r²SCAN+U run on KLiCeI5 (C2/c, no. 15) finished: energy above hull = 37 meV/atom, density = 3.75 g/cm³
DFT-r2SCAN run on Ag2ScSn3Se6 (C2/m, no. 12) finished: electrons per atom (filled shells, Ag 4d) = 9.9, band centre from the Fermi level (filled shells, Ag 4d) = -3.79 eV, electrons per atom (filled shells, Sc 3d) = 1.6, electrons per atom (filled shells, Sn 5s) = 1.8, band centre from the Fermi level (filled shells, Sn 5s) = -5.98 eV, electrons per atom (filled shells, Sn 5p) = 1.7
DFT-r2SCAN run on Ca2AgSn3 (Cm, no. 8) finished: interband ε2 (0.5 eV) = 48, interband ε2 (0.75 eV) = 41, interband ε2 (1 eV) = 33, interband ε2 (1.25 eV) = 29, interband ε2 (1.5 eV) = 22, interband ε2 (2 eV) = 22
r²SCAN+rVV10 run on La4AsSe3 (Pm-3m, no. 221) finished: shear modulus = 40.3 GPa, Young's modulus = 103 GPa, Poisson ratio = 0.27, density = 6.34 g/cm³, hydrostatic bulk modulus = 75.5 GPa, universal anisotropy index = 2.1
DFT-r2SCAN run on MgTi2MnIr2Ga2 (P-4m2) finished: mean spins with what they induce (Mn) = 4.52 μB
DFT-r2SCAN run on LaYGaSi (Amm2, no. 38) finished: resistivity times mean free path along worst axis = 42.0 ×10⁻¹⁶ Ω m², spin polarisation of current = 38 %
r²SCAN+rVV10 run on Fr2KYCl6 (Fm-3m, no. 225) finished: mean Bader basin volume (Fr) = 46.2 Å³, mean Bader basin volume (K) = 18.9 Å³, mean Bader basin volume (Y) = 13.5 Å³, mean Bader basin volume (Cl) = 36.0 Å³
r²SCAN+rVV10 run on chalcopyrite CdSnP2 (I-42d, no. 122) finished: bulk over shear modulus = 2.17, longitudinal sound speed = 4.75 km/s, transverse sound speed = 2.54 km/s, mean sound speed = 2.84 km/s, Debye temperature = 288 K, minimum lattice thermal conductivity = 0.64 W/(m K); vs experimental value: Debye temperature = 264 K (chalcopyrite)